When BaTi2SnO6 (space group P4/mmm) (keeping the SrTi2SnO6 lattice) is calculated with GGA-PBEsol (remark: doubtful), the hole mass (harmonic mean over directions) is 0.789 m_e.
When antimony triiodide (space group P63) is calculated with GLLB-SC, the hole mass (harmonic mean over directions) is 2.964 m_e.
We ran LDA on β-GaAlO3 (+2.25% shear deformation between [001] and [010]) and found that its hole mass (harmonic mean over directions) is 4.000 m_e, its energy relative to the unstrained cell is 0.934 meV/atom and its shear stress is 1.377 GPa.
When paraelectric antimony sulfide iodide (space group Pnma) (+2.4% strain applied along the [010] axis) is calculated with r²SCAN+D3(BJ) (remark: doubtful), the hole mass (harmonic mean over directions) is 0.548 m_e.
We ran GGA-PBE on ordered Ba0.5Sr0.5ZrO3 (space group Pmm2) ((001)-plane biaxial strain: +1.5%) (remark: doubtful) and found that its hole mass (harmonic mean over directions) is 1.477 m_e.
When GaSBr (space group Pmmn) is calculated with GGA-PBE, the hole mass (harmonic mean over directions) is 0.709 m_e.
When ordered Sn0.5Si0.5C (space group P3m1) (P3m1 ordering, 38% unlike pairs) is calculated with r²SCAN+rVV10, the hole mass (harmonic mean over directions) is 0.492 m_e.
When Sn2SiS4 (space group P21/c) (+4.5% strain applied along the [010] axis) is calculated with rev-vdW-DF2 (remark: doubtful), the hole mass (harmonic mean over directions) is 3.184 m_e.
When Cs2SnBr3I3 (space group Fmm2) (+4.5% shear deformation between [001] and [010]) is calculated with MS2 (remark: doubtful), the hole mass (harmonic mean over directions) is 0.743 m_e.
We ran r²SCAN on CsPbI3 (space group Pm-3m) (on the lattice of CsPbBr3) and found that its hole mass (harmonic mean over directions) is 0.060 m_e.
We ran GGA-PBEsol on Sc2In3Al2N7 (space group R3m) (+1.5% uniaxial strain along [0001]) and found that its hole mass (harmonic mean over directions) is 0.583 m_e, its energy relative to the unstrained cell is 2.844 meV/atom and its uniaxial stress, positive in tension is 5.730 GPa.
When phase III potassium nitrate is calculated with LAK (remark: doubtful: it relaxed to a cell whose proportions differ from the given one's by over 8%), the hole mass (harmonic mean over directions) is 3.164 m_e.
We ran GGA-PBEsol on LaLuAl2O6 (space group Imm2) (-1% biaxial strain in the (100) plane) (remark: doubtful) and found that its hole mass (harmonic mean over directions) is 1.051 m_e.
We ran PBE+D3 on ordered Sn0.2Si0.8C (space group R3m) ((0001)-plane biaxial strain: +0.5%) and found that its hole mass (harmonic mean over directions) is 0.620 m_e.
When Mg3GeO4 (space group Cm) is calculated with r²SCAN+rVV10, the hole mass (harmonic mean over directions) is 2.241 m_e.
We ran r²SCAN on ordered Mg3P0.5As1.5 (space group R-3m) and found that its hole mass (harmonic mean over directions) is 0.556 m_e.